Calculations on hexagonal BaPdTe (P$\bar{6}$m2) with r2SCAN+rVV10 yield a ΔH$_f$ of -1.4 eV atom⁻¹. With r2SCAN, we obtain for tetragonal CuGaI$_4$ (I$\bar{4}$) an ε$_∞$ (r2SCAN) of 4.87. With derived from perturbation theory for the dielectric response (r2SCAN), we obtain for orthorhombic YSeCl (Pmmn) a difference between the two highest principal refractive indices of 0.166. Calculations on rhombohedral nitryl hexafluorobromate (R$\bar{3}$) with PBE+D3 yield a magnetic moment of 0.0 μ_B/atom. With isotropic Eliashberg theory in PBEsol, we obtain for BaSn (Cmcm) an isotropic Eliashberg T$_c$ of 0.0 K. Calculations on trigonal HgAsO$_3$ (P$\bar{3}$1m) with r2SCAN+D4 yield a ΔH$_f$ of -1.1 eV atom⁻¹. Calculations on Lu2OSI2 (P21/m) with r2SCAN yield an electronic contribution to the dielectric constant of 4.31. With PBEsol, we obtain for LiMg2In2 (Cmcm) (wavelength: 300, thickness: 10) a b* value of -1, a C*$_{ab}$ of 1, a solar absorptance α$_s$ (flat surface) of 18 %, a daylight transmittance at a film thickness of 10 nm of 17 %, a width of the photon-energy interval showing hyperbolic behaviour of 0.00 eV and a polarization-dependent reflectance difference (300 nm) of 3 points. Calculations on tetragonal YMgPb (I4/mmm) with r2SCAN yield an atomic volume of 26 A^3/atom. Calculations on AgLuTe2 (P-421m) with r2SCAN, of the electrons alone yield a refr. index of 3.125 and a linear birefringence of 0.132. Calculations on rhombohedral NaZn$_4$SnAs$_2$ (R$\bar{3}$m) with r2SCAN yield a magnetic moment of 0.0 μ_B/atom. With PBEsol, we obtain for tetragonal CaPtP (I4$_1$md) an atomic volume of 19 A^3/atom. With r2SCAN, from the Fermi surface, we obtain for CrB-type ThPt a ⟨ω$_p$⟩ of 5.05 eV. With r2SCAN+rVV10, from the optical spectrum, we obtain for orthorhombic LiSc$_3$Zn$_8$ (Pmmm) (wavelength: 633, thickness: 10) a plasma frequency of the Drude term of 4.20 eV. Calculations on hexagonal ScAuGe (P$\bar{6}$m2) with r2SCAN yield a majority-minus-minority spin polarisation of the current of 0.0 %, a lowest plasma frequency ω$_p$ along any direction of 1.10 eV, a plasma frequency maximized over polarization directions of 1.61 eV, a resistivity–mean free path product of 116.0 10⁻¹⁶ Ω m², a resistivity × electron MFP, best axis of 109.9 10⁻¹⁶ Ω m² and a resistivity–mean free path product along the least favorable axis of 130.5 10⁻¹⁶ Ω m². Calculations on BiSbF6 (Pm) with r2SCAN yield an electronic contribution to the dielectric constant of 3.02, a lowest Γ-point optical vibrational wavenumber of 62 1/cm, a max. Gamma-point phonon frequency (incl. LO/TO splitting) of 574 1/cm and a mean polar phonon frequency of 107 1/cm. Calculations on cubic TiMoRe$_2$ (Fm$\bar{3}$m) with PBE yield a ρ$_{calc}$ of 14.06 g/cm3, a decomposition energy (negative if stable) of -58 meV atom⁻¹, a cohesion energy of 7.10 eV atom⁻¹ and a density of states at the Fermi level of 0.38 per eV per atom. With r2SCAN, for the best-conducting or the mean polarisation, we obtain for tetragonal MgHgIn (P4mm) a lowest plasmon energy for the most conductive or the average polarisation of 10.17 eV. With HSE06, we obtain for trigonal SrGaGeH (P3m1) a calculated smallest direct gap of 1.39 eV. Calculations on tetragonal Pb$_4$CdTe$_5$ (I4) with r2SCAN+rVV10 yield a magnetic moment of 0.0 μ_B/atom. With DD-r2SCANH with spin-orbit coupling, we obtain for cubic LiYRuH$_6$ (F$\bar{4}$3m) a calculated band gap E$_g$ of 4.5 eV. With r2SCAN, we obtain for monoclinic PbLaSbTe$_4$ (P2/m) a magnetic moment of 0.0 μ_B/atom. With r2SCAN+rVV10, we obtain for orthorhombic Sr$_3$NbSb$_3$O (Pnma) a ΔH$_f$ of -1.4 eV atom⁻¹. With r2SCAN, we obtain for TaSb (P-6m2) an atomic volume of 21 A^3/atom.